Computed values

crystal	case	theory	remark	initial-state In 1s core-level shift (CLS) from the mean In binding energy in the defect-free film [eV]	initial-state chemical shift of the In 1s XPS binding energy from the same atom's defect-free value [eV]
amorphous InGaZnO4 of low density (4.75 g/cm³)	In atom (bonded to 5 O; 3.56 Å from the defect) at an O vacancy holding one H (charge +1; as H on metal; the missing O was bonded to 1 In, 1 Ga and 1 Zn; nearest metals In at 2.0 Å, Zn at 2.0 Å, Ga at 3.4 Å, In at 3.6 Å and Zn at 4.1 Å)	r2SCAN	not checked against measurements; a learned potential made the glass; without the cell's charged background, about 0.2 eV higher per unit of positive charge; with the core hole its sign may differ	-0.71	0.11